GGA-PBEsol predicts that a neutral Pt-site vacancy (site 3 of 3) in ordered CaPt2Ga1.5Al0.5 (P-4m2) (30-atom cell, from the pure elements) has a defect formation energy of 2.62 eV.
HSE06 gives neutral H at an interstitial site in CrCo2Zn2 (I4/mmm) (25-atom cell, from the pure elements) (remark: doubtful: it includes the strain energy of another functional's geometry) a defect formation energy of 0.06 eV.
HSE06 predicts that a neutral Te vacancy (3-fold site) in RhAgTe4 (P2/m) (24-atom cell, from the pure elements) (remark: doubtful: it includes the strain energy of another functional's geometry) has a defect formation energy of 1.27 eV.
MACE-MPA-0 (machine-learned potential) gives a neutral Ca-site vacancy in α-CaH2 (24-atom cell, Ca-rich) a defect formation energy of 3.59 eV.